DFT results

## o-ZrO2 (Pca2₁, polar), coherent (nucleation-free) switching through Pbcm, oxygen shifting across the cation planes, (101) film, -2% biaxial strain
PBEsol results
remark: not checked against measurements
energy barrier to polarisation reversal, ΔE_b: 113.7 meV per formula unit
P_s = ΔP/2 along the c axis: 64.1 μC/cm2